Simulation summary

* NaCuHfS3 (space group Cmcm, No. 63): r²SCAN mass fraction released as S in the first step 3.0 %